Compound	Space group	Case	Functional	Remark	Isotropic ¹⁷⁷Hf hyperfine coupling a [MHz]	Axial ¹⁷⁷Hf hyperfine coupling b (A∥ = a + 2b) [MHz]
monoclinic HfO2	P21/c	Al on Hf's site next to interstitial Li, charge +1, spin 1/2, about C1 symmetry, nucleus: Hf with 7 O at 2.05 to 2.23 Å, 2.2 Å from the atom with the most spin	DD-PBE0 on HSE06 geometries	the isotropic part lacks core polarization	-22.6	0.87
ordered Hf$_{0.5}$Zr$_{0.5}$O$_2$	Pc	$\mathrm{Al_{Zr}}$–$\mathrm{W_{Hf}}$, polar orthorhombic phase, Hf and Zr in alternate (001) planes, charge 0, spin 1/2, about C1 symmetry, nucleus: Hf with 7 O at 2.06 to 2.30 Å, 3.44 Å from the atom with the most spin	DD-PBE0 on HSE06 geometries	hardly checked against measurements for such a metal; the isotropic part lacks core polarization	16.7	0.91
hafnium silicate (HfSiO$_4$)	I4$_1$/amd	$\mathrm{B_{Si}}$–$\mathrm{H_{i}}$, charge -1, spin 1/2, about C1 symmetry, nucleus: Hf with 8 O at 2.10 to 2.35 Å, 3.41 Å from the atom with the most spin	r2SCAN on HSE06 geometries	this charge is never the stable one; the isotropic part lacks core polarization	27.0	1.11